DFT results

## KPuO4 [C2/c]
DFT-r2SCAN results
mean electron mass: 4.60 m_e